Simulation summary

r²SCAN+rVV10 predicts that the etch step (*O)3SiF + HF(g) + HF(g) → (*O)2SiF2 + *OH + HF(g) (HF breaking the Si-O back bond, with a second HF as the proton's relay) on amorphous SiO₂ slab with an areal density of 4.1 OH per nm² (one Si at the site coordinated before the step to F at 1.59 Å and O at 1.60, 1.62 and 1.63 Å, 1.45 nm² simulation cell) (remark: not checked against measurements; a better way to the gas may need less; one patch of a glass that a learned potential made; one site of one small amorphous model; the reference surface relaxed to a lower form; the surface is metastable, as it has a lower form) has a desorption energy of the volatile product of 0.47 eV.